Simulation summary

adsorbate-free W(110) surface, ordered monolayer of the carboxylic acid C13H23F3O2 (R-COOH → RCOO* + ½ H2, R = 12,12,12-trifluorododecyl), coverage 4.72 molecules nm⁻², 1 per surface cell; optB88-vdW on rev-vdW-DF2 geometries (remark: not checked against measurements; a carboxylate has bent over, and binds through its carbon too); reaction energy per molecule relative to the uncoated surface and gas-phase molecules (negative = favorable): -3.63 eV
clean monoclinic HfO₂(001), ordered monolayer of the phosphonic acid C6H2F5O3P (R-PO(OH)2 → RPO3H* + H*, R = pentafluorophenyl, H* on a surface anion), coverage 1.9 molecules nm⁻², 1 per surface cell; rev-vdW-DF2 (remark: not checked against measurements; the surface may rebuild to a lower form; protons moved, so the layer isn't quite the equation's product; includes a rearrangement of the surface; the reference surface relaxed to a lower form); reaction energy per molecule relative to the uncoated surface and gas-phase molecules (negative = favorable): -4.50 eV; monolayer formation energy per unit area from the uncoated surface and the gas (negative if favourable): -8.5 eV/nm²